Calculations on CuZnGa2In2O8 (Pm, no. 6) (+2% [010] uniaxial strain, lateral dimensions fixed) with PBEsol+DMFT yield a largest paramagnetic-state d-shell local moment at long times of 0.932 μB and a largest instantaneous d-shell magnetic moment of 0.969 μB.
Calculations on Al4ZnAs4S (R3m, no. 160) with PBEsol yield a Debye characteristic temperature from elastic data of 375.0 K.
With MACE-MPA-0 (machine-learned potential), we obtain for cobalt monoboride (I4_1/amd, no. 141) ((001) biaxial strain, ε = -1%) a strain energy of 2.082 meV/atom and a mean in-plane stress σ∥ (positive = tensile) of -4.245 GPa.
With HSE06, we obtain for Ba3Mg4La (P4/mmm) a computed energy gap of 0.00 eV.
Calculations on cadmium pyroniobate (C2/m, no. 12) (lattice fixed to that of Mg2Nb2O7) with HSE06 yield an average nearest-neighbour interatomic distance of 1.873 Å and a ⟨d⟩ from the Cd site to its 6 NNs of 2.213 Å.
Calculations on TiAg2MgSe4 (I-4, no. 82) with HSE06 yield a computed energy gap of 2.07 eV.
With PBEsol, we obtain for Cu3AsTe4 (Pmn2_1, no. 31) ((001) biaxial strain, ε = +1.5%) an atomic volume of 26.3 Å³ per atom.
Calculations on InNbO4 (P2/c) (+0.5% uniaxial strain along [010]) with PBEsol yield an electron effective mass of 1.10 mₑ.
Calculations on ZnRu3Hf4 (P4/mmm, no. 123) (at 4 GPa) with r2SCAN+SOC yield an average DOS within approximately ±0.2 eV of the Fermi level of 0.203 states/eV per atom.
With HSE06, we obtain for CoMn7 (R-3m, no. 166) an average DOS within approximately ±0.2 eV of the Fermi level of 0.455 states/eV per atom, a spin polarisation of the electronic states near the Fermi level of -36.41 % and a largest local spin magnetic moment μ_spin of 4.285 μB.
With HSE06, we obtain for TaLaBa2O6 (R-3, no. 148) (remark: doubtful: the cell's symmetry or starting geometry may have kept it from a lower structure) a computed energy gap of 5.17 eV.
With HSE06, we obtain for In6C3N2 (R-3m, no. 166) a computed energy gap of 0.00 eV.